{"compound": "ilmenite CdSnO3", "space_group": "R-3", "method": "GGA-PBEsol", "atomic volume [Å³ per atom]": 13.1}
{"compound": "orthorhombic ZrTiSi4", "space_group": "Amm2", "method": "GGA-PBEsol", "atomic volume [Å³ per atom]": 15.1}
{"compound": "trigonal zirconium ruthenium phosphide", "space_group": "P31m", "system": "neutral antisite P on the Ru sublattice (P_{Ru}), 27 atoms per supercell", "method": "GGA-PBEsol", "near-Fermi-level density of states (DOS, window half-width ≈ 0.4 eV) [states/eV per atom]": 0.488}
{"compound": "(110)-oriented rutile iridium(IV) oxide surface", "system": "6.3 Å thin film", "method": "r2SCAN+D3(BJ)", "near-Fermi-level density of states (DOS, window half-width ≈ 0.2 eV) [states/eV per atom]": 0.569}
{"compound": "(001)-oriented tetragonal sodium orthothiostannate surface", "space_group": "P-421c", "system": "3.5 Å thin film", "method": "WC", "ionisation energy [eV]": 5.44}
{"compound": "(11-20)-oriented rhombohedral CdZnO2 surface", "space_group": "R3m", "system": "6.7 Å thin film", "method": "GGA-PBEsol", "ionisation energy [eV]": 5.79}
{"compound": "Ta3NbO10", "space_group": "Pm", "system": "neutral Nb-on-Ta antisite (site 3 of 3), 28-atom cell, from the pure elements", "method": "MACE-MPA-0 (machine-learned potential)", "E_form [eV]": 1.15}
{"compound": "TiNb2TaSi4", "space_group": "Pmm2", "system": "neutral Ti vacancy, 32-atom cell, from the pure elements", "method": "optB88-vdW", "remark": "doubtful: it includes the strain energy of another functional's geometry", "E_form [eV]": 1.81}
{"compound": "Sn2GeSeTe2", "space_group": "P3m1", "method": "HSE", "computed smallest valence-to-conduction band gap at the same k-point [eV]": 0.601}
{"compound": "(11-20)-oriented rhombohedral NbSiC2 surface", "space_group": "R3m", "system": "6.4 Å thin film", "method": "r²SCAN", "ionisation energy [eV]": 4.17}
{"compound": "monoclinic TaVP2", "space_group": "C2", "method": "GGA-PBEsol", "computed E_LUMO − E_HOMO [eV]": 0.000}
{"compound": "Hf4SnGeSi2O16", "space_group": "P-4m2", "system": "neutral O interstitial, 24-atom cell, from the pure elements", "method": "RPBE", "remark": "doubtful: it includes the strain energy of another functional's geometry", "E_form [eV]": 1.77}